Computed values

| formula | space group | case | functional | remark | work function [eV] |
|---|---|---|---|---|---|
| AuCu(110) surface | Pm3̄m | 4.3 Å film | rev-vdW-DF2 | - | 5.31 |
| MoNiCu | P-6m2 | (11-20) surface, 10.2 Å film | DFT-r2SCAN | - | 4.93 |
| BaAsF(001) surface | Cmcm | 8.7 Å film | r2SCAN+SOC | - | 3.00 |
| ZrTi₂V₂N₅(001) surface | I4/mmm | 10.6 Å film | DFT-PBEsol | - | 3.07 |
| Ta3Nb2Fe | Cmmm | (100) surface, 9.0 Å film | DFT-HSE06 | doubtful | 4.62 |
| Ti₃NbFe₂(110) surface | P4/mmm | 4.1 Å film | MGGAC | - | 4.18 |
| FeCr₂Se₄(110) surface | C2/m | 17.0 Å film | mBEEF | - | 5.21 |
| ScZr₂N₃(101̄0) surface | P3̄m1 | 5.5 Å film | TM | - | 3.99 |
| Pt7Pd2 | P-31m | (0001) surface, 13.5 Å film | DFT-r2SCAN | - | 5.77 |
| Pt₃Ag₂ | - | (0001)-oriented film, about 12 Å thick, with Ni for the outermost Pt | DFT-PBEsol | - | 5.08 |
| Rb₃O₄F(100) surface | I4/mmm | 8.1 Å film | DFT (LDA) | - | 3.72 |
| RuNi₂Cu₂(101̄1) surface | R3̄m | 8.8 Å film | rev-vdW-DF2 | - | 4.89 |
| Hf2TiIrO8 | - | (010) film, about 10 Å thick ({110} on the underlying tetragonal axes), with S for the outermost O | DFT-r2SCAN | - | 5.78 |
| Nb4SnSe8 | F-43m | (001) surface, 15.8 Å film | DFT (LDA) | - | 4.90 |
| ordered Hf₀.₅Ti₀.₅Te₂ | P2/m | freestanding sheet, 1 layer | DFT-r2SCAN | - | 4.91 |
| Ba₂N(112̄0) surface | R3̄m | 3.9 Å film | DFT-r2SCAN | - | 1.71 |